Computed values

BeSSe2Zn2 (Imm2) by MACE-MPA-0 (machine-learned potential) -> modulus of rigidity (Hill average) 32.36 GPa, VRH-averaged elastic modulus E 83.49 GPa, Poisson's ratio νH in the Hill approximation 0.290, longitudinal wave velocity of the polycrystalline aggregate 4.946 km s⁻¹, transverse elastic wave velocity in the polycrystal 2.689 km s⁻¹, ΘD (elastic) 326.9 K
AuCuSn (F-43m), neutral Sn monovacancy, vs. pure elements, 24 atoms/cell by DFT (LDA) (remark: doubtful: it includes the strain energy of another functional's geometry) -> defect formation enthalpy ΔHf 2.36 eV
AuCuEuGe2 (F222) by rMS-RPBEl -> density of electronic states g(E) within roughly 0.4 eV on either side of the Fermi level 1.515 states/eV per atom, spin polarisation near the Fermi level 80.45 %, largest single-site spin moment (m_max) 6.500 Bohr magnetons
B2 AlRu (Pm-3m), Sb atom occupying a Ru lattice site, 1 out of 16 by r2SCAN+rVV10 -> density of electronic states g(E) within roughly 0.4 eV on either side of the Fermi level 0.561 states/eV per atom
P2ScTi2Zr (I4mm), neutral Ti self-interstitial, vs. pure elements, 30 atoms/cell by mBEEF (remark: doubtful: it includes the strain energy of another functional's geometry) -> defect formation enthalpy ΔHf 5.59 eV
Cs10AgAuO4Te2 (I4/mmm) by DFT-HSE06 (remark: doubtful: it includes the strain energy of another functional's geometry) -> E_form -1.02 eV/atom
As3CuGe2(100) (Imm2), 4.0 Å thick layer by DFT-PBEsol -> specific surface energy 0.59 J/m^2
CdMgSeTe(010) (Cc), 17.6 Å thick layer by TM -> theoretical Eg 1.95 eV
Ag3Zn3Al (P63/m), (0001) surface, 8.9 Å film by DFT-r2SCAN -> work function φ 4.53 eV
AuKRbSb (Amm2), Ni atom occupying an Au lattice site, 1 out of 8 by DFT-r2SCAN -> unit-cell parameter a 6.797 Å, b-axis lattice constant 10.76 Å, c lattice constant 7.869 Å, average distance from the dopant site to its 2 nearest neighbors 2.505 Å, relative change in volume per atom -0.377 %
Rb2LiAlF6 (P-3m1), (11-20) surface, 8.8 Å film by HLE16 -> theoretical direct gap Eg,dir 7.103 eV
MoS3SeTa (P3m1), As atom occupying a Se lattice site (next to 3 Ta), 1 out of 6 by HISS -> density of electronic states g(E) within roughly 0.4 eV on either side of the Fermi level 0.279 states/eV per atom
AgAu2Ba8P (P2/m), neutral interstitial N atom, vs. pure elements, 24 atoms/cell by MACE-MPA-0 (machine-learned potential) -> defect formation enthalpy ΔHf -0.70 eV
NbScSi(100) (P4/nmm), 5.8 Å thick layer by DFT-r2SCAN -> work function φ 3.66 eV
Hg3MgSTe3 (Cm) by HSEsol -> theoretical Eg 0.31 eV
Zr5Co2Ga (I4/mcm) by DFT (LDA) -> density of electronic states g(E) within roughly 0.4 eV on either side of the Fermi level 1.199 states/eV per atom
INbO2, Br atom occupying an I lattice site in a sheet, 12.5% Br doping by DFT-HSE06 (remark: doubtful) -> E_vac − E_VBM 6.45 eV
Ir4Mn (I4/m) by DFT-HSE06 (remark: not the ground state) -> net spin moment 0.76 Bohr magnetons per atom
Mo4S5Se2Te (P3m1), Cl atom occupying a S lattice site (site 3 of 5), 1 out of 15 by DFT-r2SCAN (remark: doubtful: the moment doesn't fit the electron count, so bands are partly filled on this k-mesh) -> net spin magnetization integrated over the cell 0.680 Bohr magnetons, largest single-site spin moment (m_max) 0.171 Bohr magnetons
NbSbZr(001) (I4/mmm), 7.4 Å thick layer by PET-OMAD-S (machine-learned potential) -> specific surface energy 0.89 J/m^2
BGa4P5 (R3m) by DFT-PBEsol -> second-order elastic constant C13 45.71 GPa, second-order elastic constant C33 210.0 GPa, second-order elastic constant C44 53.03 GPa, Poisson's ratio νH in the Hill approximation 0.243, HV (empirical estimate) 8.755 GPa, longitudinal wave velocity of the polycrystalline aggregate 6.519 km s⁻¹
LiGaMn2O6 (R3), N substituting for O (site 1 of 2), 8.33% N by DFT-r2SCAN (remark: doubtful) -> unit-cell parameter a 4.911 Å, c lattice constant 13.14 Å, average distance from the dopant site to its 4 nearest neighbors 2.031 Å, relative change in volume per atom 0.655 %
Ga2PdRu, (110)-oriented slab, approximately 9 Å thick, with Sn on the outermost Ga sites by DFT-HSE06 -> density of electronic states g(E) within roughly 0.2 eV on either side of the Fermi level 0.302 states/eV per atom
GeSi4Sn (P3m1), Mg atom occupying a Sn lattice site (next to 1 Ge and 3 Si), 1 out of 6 by DFT-PBEsol -> ΔE_sub 1.05 eV